Computed values

Task: estimate the DFT (r2SCAN) result for the (211) facet of Nb6OsAl (Pm-3).
Answer: WF 4.00 eV

Q: What does DFT (r2SCAN) give for the (013) facet of ordered Li2Mg0.5Hg0.5 (P2_1/m)?
A: The WF is 3.46 eV.

Task: estimate the DFT (r2SCAN) result for the (310) facet of Ta5C4 (I4/m).
Answer: WF 3.67 eV

Q: What does r²SCAN+rVV10 give for the (01-18) surface of Ba4O3 (R-3m)?
A: The WF is 2.59 eV.

Task: estimate the r²SCAN+rVV10 result for the (211) facet of Ti2ReOs (Fm-3m).
Answer: WF 4.17 eV

Q: What does DFT (r2SCAN) give for the (101) facet of Y3Pt4Si4 (Immm)?
A: The WF is 2.96 eV.

Task: estimate the DFT (r2SCAN) result for the (31-1) facet of Ni5B2 (C2/c) (no spin).
Answer: WF 4.74 eV

Q: What does DFT (r2SCAN) give for the (001) facet of Sc2FeAl4Si2 (I4/mmm)?
A: The WF is 3.37 eV.

Q: What does RPBE give for the (311) surface of Fe3Co (P4/mmm)?
A: The WF is 4.01 eV.

Q: What does DFT-PBEsol give for the (10-14) facet of Sc2N (R-3m)?
A: The WF is 2.80 eV.

Q: What does DFT (r2SCAN) give for the (001) surface of Mg2ZrCu (P4/nmm)?
A: The WF is 3.89 eV.

Q: What does DFT (r2SCAN) give for the (101) surface of TiMoGe (Pnma)?
A: The WF is 4.05 eV.

Q: What does r²SCAN+rVV10 give for the (011) facet of CoIn2 (Fddd)?
A: The WF is 4.27 eV.

Q: What does DFT (r2SCAN) give for the (113) facet of Fe5Al4Si (C2/m)?
A: The WF is 4.64 eV.

Q: What does DFT (r2SCAN) give for the (130) facet of MnFeB (Fmmm)?
A: The WF is 4.26 eV.

Q: What does r²SCAN+rVV10 give for the (10-1) facet of Tb6HgSe4 (C2/m)?
A: The WF is 3.26 eV.